Simulation summary

monolayer SnS2 on a CoSi2 (111) electrode was studied in r2SCAN+rVV10 with HSE06 band edges (remark: this method failed a lab check: a barrier's change between two contacts, against spectra), where its Schottky barrier height for electrons equals 0.0135 eV and its Schottky barrier height for holes equals 2.45 eV.
Within a dielectric-dependent hybrid+SOC, Ca0.5Pb0.5Zr0.5Hf0.5O3/SrHfO3 on Ca0.5Pb0.5Zr0.5Hf0.5O3(001) is found to have a valence band offset of Ca0.5Pb0.5Zr0.5Hf0.5O3 with respect to SrHfO3 of 1.47 eV, a calculated band gap Eg of Ca0.5Pb0.5Zr0.5Hf0.5O3 of 4.48 eV and a calculated band gap Eg of SrHfO3 of 6.41 eV.
I41md TaAs (001) on Fm-3m Au (111) was studied in r2SCAN+rVV10, where its work of separation W_sep equals 1.71 J m⁻², its smallest cross-interface atomic separation equals 2.70 Å and its work function of TaAs minus that of Au equals -0.860 eV.
Within r2SCAN+rVV10, Fm-3m Cu(110) on Fddd Sc2S3(001) (remark: this method failed a lab check: work of separation) is found to have a work of separation W_sep of 1.36 J m⁻².
Within r2SCAN+rVV10 with HSE06 band edges, Pa-3 PtP2(100) on Pm-3m SrTiO3(110), fit 3 is found to have a valence band offset of PtP2 with respect to SrTiO3 of 2.47 eV and a conduction band offset of PtP2 with respect to SrTiO3 of 0.888 eV.
Within r2SCAN+rVV10, Pmn21 Cu2ZnSiS4(010) on I41/amd ThSiO4(100) is found to have a work of separation W_sep of 0.980 J m⁻², a smallest cross-interface atomic separation of 2.02 Å and an interface dipole Δ of 0.396 eV.
Within r2SCAN+rVV10, P63mc ZnO (10-10) on C2/c ZnSiO3 (110) is found to have a work of separation W_sep of 1.12 J m⁻², a smallest cross-interface atomic separation of 1.95 Å and an interface dipole Δ of -0.936 eV.
TiNBr on HfSe3 was studied in r2SCAN+rVV10 with HSE06 band edges (remark: unreliable, as it has next to no gap), where its conduction band offset of TiNBr with respect to HfSe3 equals -0.739 eV.